Simulation summary

gaseous IrO2Cl2, name: dichlorodioxoiridium | binary-encounter-Bethe (BEB) theory on Hartree-Fock orbitals with an ωB97M-V threshold (remark: not checked against measurements; its ionization threshold is unsure; Hartree-Fock's electronic state may differ from DFT's) | Maxwellian electron-impact ionization rate coefficient at T<sub>e</sub> = 2 eV: 1.4e-16 m³/s | Maxwellian electron-impact ionization rate coefficient at T<sub>e</sub> = 3 eV: 1.5e-15 m³/s | Maxwellian electron-impact ionization rate coefficient at T<sub>e</sub> = 5 eV: 1.2e-14 m³/s | Maxwellian electron-impact ionization rate coefficient at T<sub>e</sub> = 10 eV: 7.1e-14 m³/s
wurtzite Al0.75Sc0.25N with Be on 8.33% of the cation sites and O on 8.33% of the anion sites, stress-free, one quasi-random Al32Sc12Be4N44O4 cell, single domain | DFT (PBEsol) (remark: the same calculation in r2SCAN+rVV10 missed its lab check) | d33: 19.8 pm/V | d31: -6.9 pm/V | d15: -2.3 pm/V | effective piezoelectric coefficient d33,f of a clamped film along c: 12.18 pm/V
gas-phase reaction Nb(NtBu)(OEt)3 → Nb(NtBu)(OEt)2 + OEt | a collision-limit estimate on ωB97M(2)//PBE0-D3(BJ) (remark: not checked against measurements) | common logarithm of an upper bound on the high-pressure-limit rate constant in s⁻¹ at 200 °C: -28.5 | common logarithm of an upper bound on the high-pressure-limit rate constant in s⁻¹ at 300 °C: -19.9 | common logarithm of an upper bound on the high-pressure-limit rate constant in s⁻¹ at 400 °C: -13.8
interstitially incorporated Li in H-containing amorphous SiOCN (11% H), charge 0, mean over cells' lowest sites | r²SCAN+rVV10 on r²SCAN geometries (remark: not checked against measurements; the glass is a bond-switching model; charge or spin leaves the guest in some cells) | solution energy relative to bulk Li: -0.13 eV | dissolution energy with respect to a free Li atom: -1.75 eV
anatase titanium(IV) oxide, point defect Au<sub>i</sub> | DD-RSH-CAM (remark: a lower state may be missing; spin-orbit coupling matters here, and is left out; less sure for a partly filled d or f shell; this method missed its lab check) | E(+/3+) - E<sub>VBM</sub>: 3.08 eV | E<sub>CBM</sub> - E(+/3+): 1.58 eV
hafnium zirconate (HfZrO<sub>4</sub>) in P2<sub>1</sub>, point defect Si<sub>Zr</sub>, an ordered alloy | r²SCAN with HSE06 band edges (remark: a charge may not be stable; the host's gap may be too narrow) | E(2-/-) - E<sub>VBM</sub>: 4.96 eV | E<sub>CBM</sub> - E(2-/-): 0.75 eV
Mo substituting for Ni at the (110) twin boundary in MnP-type NiSi, 1.47 solute atoms per nm² | RPBE (remark: not checked against measurements) | lowest segregation energy relative to the same kind of site in bulk NiSi (negative if bound): -0.40 eV
CH<sub>3</sub>NCH<sub>2</sub> on the Si-terminated (111) surface of CoSi<sub>2</sub> | rev-vdW-DF2 (remark: this method missed its lab check) | binding energy to the surface (negative if bound): -1.50 eV | E<sub>form</sub> (ref. CH<sub>4</sub>(g), NH<sub>3</sub>(g), H<sub>2</sub>(g)): 1.61 eV
the gas-phase dissociative ionization e⁻ + IrHCl3 → IrHCl2 + Cl⁺ + 2 e⁻ | PBE0-D3(BJ)//ωB97X-D3(BJ) (remark: not checked against measurements) | thermochemical threshold E<sub>th</sub>(0 K): 15.43 eV
single Si atom on freestanding 1L h-BN with one V_N defect, the relaxed defect's two sides differ, and one is called the upper | HSE06-D3(BJ) on r²SCAN+rVV10 geometries (remark: r2SCAN+rVV10 missed the one such barrier measured; partly strain, at r2SCAN+rVV10's lattice constant) | transition-state energy for permeation relative to the free atom: -2.44 eV | energy relative to an adatom on the pristine sheet (at the transition state for passing through): -1.66 eV
amorphous In-Ga-Zn-O (In:Ga:Zn = 3:1:2), O atom (of a hydroxyl; neighbours Ga at 1.89 Å (which has 4 O), In at 2.13 Å (5 O); H at 0.977 Å; 0.98 Å from the defect) at interstitial H (charge -1; as a hydroxyl; nearest metals Ga at 2.4 Å, In at 2.6 Å, In at 2.7 Å, Zn at 3.3 Å and In at 3.6 Å) | HSE06 on r²SCAN geometries (remark: such values missed their lab check; a learned potential made the glass; it may ionize in a larger cell; metals trap two of the electrons, and in HSE06 such forms are almost never as stable as charge +1) | ¹⁷O quadrupole coupling constant (C_Q): 7.88 MHz | η (EFG): 0.64
amorphous SiO<sub>2</sub> with a surface OH density of 4.1 nm⁻², band of the antisymmetric Si-O stretch of O bonded to two Si (one mode per cell) at the reacting site after the step O-H* + SiMe3Cl → O-SiMe3* + HCl, 1.5 nm² cell | r²SCAN+rVV10 (remark: not checked against measurements; one small patch, and a learned potential made the glass; the product may have lower forms) | IR band intensity per simulation cell (electric field along the surface normal): 230 km/mol
a-HfO<sub>2</sub> (6.7 OH/nm²), reaction MoO2Cl2 → MoO2Cl* + Cl* at a full inhibitor layer of (dimethylamino)trimethylsilane (bound by SiMe3(NMe2) + H* → SiC3H9* + C2H7N; 2.5 per nm²), less one molecule per cell,, 1.19 nm² cell | r²SCAN+rVV10 (remark: not checked against measurements; from a constrained structure, not a true saddle; one patch of a glass that a learned potential made) | transition-state energy referenced to the reactants at infinite separation: -1.73 eV | transition-state destabilization by the inhibitor (positive if raised), inhibited minus uninhibited surface at their respective best sites: 0.01 eV
β-Si<sub>3</sub>N<sub>4</sub> (0001) with surface densities of 6.0 nm⁻² for NH<sub>2</sub> and 6.0 nm⁻² for NH, N atom (in C2H7GaN; bonded to 2 H and Ga; accepting 2 H bonds from N, donating an H bond to N) of the adsorbed product of the step N-GaEt2* + NH3 → N-GaEt(NH2)* + C2H6 (earlier: GaEt3 binds at N-H and loses Et as C2H6), coverage 0.67 per nm² | r²SCAN ΔSCF on r²SCAN+rVV10 geometries (remark: not checked against measurements; the product may have lower forms) | ΔE<sub>B</sub>(N 1s) relative to N bound to 3 H in NH<sub>3</sub>(g): -4.30 eV | initial-state N 1s chemical shift referenced to N bonded to 3 H atoms in the free NH<sub>3</sub> molecule: -1.50 eV | electronic relaxation part of the nitrogen 1s XPS shift, referenced to N attached to 3 H in NH<sub>3</sub> vapour: -2.80 eV
gas-phase dissociation MoCpCl(CO)2⁺ → MoCpCl(CO) + CO⁺ | ωB97M-V//ωB97X-D3(BJ) (remark: not checked against measurements) | energy of dissociation at 0 K: 8.57 eV
interstitial H in amorphous In-Ga-Zn-O with an In:Ga:Zn atomic ratio of 1:1:2, 162-atom sample no. 2, Fermi level at the conduction band minimum, against ½H2 | HISS (remark: a learned potential made the glass; not checked against measurements) | ΔE<sub>f</sub> of the most stable configuration among the sites, q = +1: -0.40 eV | formation energy at the most stable site in charge state -1 (hydride only at charge -1): -0.20 eV
the reaction W(CH3C(CH2)(CH3)N)((CH3)3CN)(N(CH3)2)2* → W((CH3)3CN)(N(CH3)2)2* + CH3C(CH2)(CH3)N* on W(110) | harmonic transition-state theory on rev-vdW-DF2 (remark: this method missed its lab check on barriers; no saddle, as the path falls straight to the products) | log10(k<sub>f</sub>/s⁻¹) at 200 °C: 9.7 | log10(k<sub>f</sub>/s⁻¹) at 300 °C: 10.3 | log10(k<sub>f</sub>/s⁻¹) at 400 °C: 10.7 | log10(k<sub>rev</sub>/s⁻¹) at 300 °C, per site at unit coverages: -2.5
R3m-phase InGaZnO<sub>4</sub> doped on the Ga site at Sn/(Sn + Ga) = 11.1 at.% (1.4×10²¹ Sn atoms/cm³), crystal with Ga and Zn in separate layers, periodic array of neutral dopants, at the undoped r2SCAN lattice, no spin-orbit coupling | TASK on r²SCAN geometries (remark: not checked against measurements) | dopant-induced VB edge shift (host-core reference): -0.038 eV | Bloch spectral weight of the VB edge: 97 % | Sn share of the VB edge: 0.1 % | doping-induced conduction band edge shift (aligned at the host cores): -0.265 eV | Bloch spectral weight of the CB edge: 97 % | Sn share of the CB edge: 6.3 %
gold (Au) in Fm-3m, freestanding 3.1 nm (111) film, 13 atomic layers, 300 K, current along [10-1] | RPBE on rescaled r²SCAN geometries (remark: not checked against measurements) | width-normalized ballistic conductance: 35.2 G₀/nm | conductance per unit cross-section in the ballistic limit: 0.865 ×10¹⁵ S/m² | area-normalized ballistic conductance relative to bulk: 0.991 | (σ/τ)/(σ/τ)_bulk at equal constant τ: 0.952
isolated neutral Ti–Cr atom pair, lowest electronic state found, relative to the separate atoms | scalar-relativistic Hartree-Fock (remark: not checked against measurements) | pair potential V(r) at r = 0.2 Å: 9949.1 eV | pair potential V(r) at r = 0.25 Å: 6181.8 eV | pair potential V(r) at r = 0.3 Å: 3980.7 eV | pair potential V(r) at r = 0.35 Å: 2661.5 eV | pair potential V(r) at r = 0.4 Å: 1855.2 eV | pair potential V(r) at r = 0.45 Å: 1345.4 eV
gas-phase reaction WCl<sub>5</sub> + N<sub>2</sub>H<sub>4</sub> → W(NH<sub>2</sub>NH)Cl<sub>4</sub> + HCl | transition-state theory with Eckart tunneling on CCSD(T)//ωB97X-D3(BJ) (remark: the same calculation in ωB97M-V missed its lab check on rates; a lower saddle may exist; a far lower saddle may exist; overstated, as the saddle lies below the reactants; strong spin-orbit coupling is left out; its basis overbinds saddles with such heavy atoms, so the barrier is probably too low) | log10 rate constant (cm3 molecule-1 s-1, 100 °C, high-P limit): -11.1 | log10 rate constant (cm3 molecule-1 s-1, 200 °C, high-P limit): -12.0 | log10 rate constant (cm3 molecule-1 s-1, 300 °C, high-P limit): -12.6 | log10 rate constant (cm3 molecule-1 s-1, 400 °C, high-P limit): -13.0
amorphous In-Ga-Zn-O (In:Ga:Zn = 5:1:6), O atom (neighbours Ga at 1.85 Å (which has 4 O), Zn at 2.03 Å (4 O), In at 2.13 Å (5 O); 3.26 Å from the defect) at an O vacancy (charge +2; the missing O was bonded to 3 In; nearest metals In at 2.3 Å, In at 2.5 Å, In at 3.0 Å, In at 3.2 Å and In at 3.3 Å), 1 eV broadening, energy scale calibrated to ZnO's measured peak | r²SCAN with a full core hole (remark: not checked against measurements; a learned potential made the glass; includes a lasting rearrangement of the glass) | oxygen K-edge photoabsorption cross section at peak 1 of 2: 1.02 Mb | maximum cross-section σ<sub>max</sub> of O K-edge absorption peak 2 of 2: 0.80 Mb
polar orthorhombic (Pca2_1) ZrO<sub>2</sub>, Y on 3.12% of cation sites, Ga on 3.12% of cation sites, compensating O vacancies on 1.56% of O sites, stress-free, one quasi-random Zr30YGaO63 cell, uniform polarization reversal with the polar and spacer layers swapping roles | DFT (PBEsol) (remark: the same calculation in r2SCAN+rVV10 missed its lab check; real films switch at far lower fields) | E<sub>c</sub>,int from the path's maximum slope, forward direction: 6.5 MV/cm | intrinsic E<sub>c</sub> from the steepest slope of the path (backward): 5.8 MV/cm
gaseous Rh(Me-amd)(C2H4), name: (N,N'-dimethylacetamidinato)(ethylene)rhodium | ωB97X-D3(BJ) | shortest center-to-ligand Rh-N distance: 1.985 angstrom | max. central atom-ligand distance d(Rh-N): 2.097 angstrom | distance from central Rh to ligand C: 2.078 angstrom | smallest C2H4-Rh-N angle: 105 degrees | largest C2H4-Rh-N angle: 169 degrees | N–Rh–N angle: 65 degrees